DFT results

[r2SCAN+rVV10] Ca2BaP2 [P-3m1]: magnetic moment = 0.00 μB per atom
[hybrid DFT (HSE06)] CrTi3(PO4)6 [R3]: volume = 13.1 Å³ per atom
[DFT (r2SCAN)] Sr2ZnSbO6 [Fm-3m]: volume = 12.7 Å³ per atom
[DFT (r2SCAN)] Cd3Ni3Mg2 [P4/mmm], spin-orbit: if heavy: logarithmic mean energy of the phonons that couple in r2SCAN, with any correction for spin-orbit coupling = 10.8 meV, product of λ and the phonons' mean square energy in r2SCAN, with any correction for spin-orbit coupling = 49 meV²
[r2SCAN+U with independent particles and r2SCAN+U's gap, at 589 nm] WSnO4 [P2/c]: birefringence at 589 nm, if that lies below the direct gap = 0.326, refractive index at 589 nm, if that lies below the direct gap = 2.46
[DFT (r2SCAN)] KSbP2S6 [P1]: magnetic moment = 0.00 μB per atom
[hybrid DFT (HSE06)] Mg2SbN3 [P4_2/mnm]: magnetic moment = 0.00 μB per atom
[G0W0@r2SCAN, with spin-orbit coupling where it matters, at 300 K] Sc3ZnMgSbS8 [R3m], start: r²SCAN, carriers: holes: density-of-states mass of the holes by G0W0 = 3.78 mₑ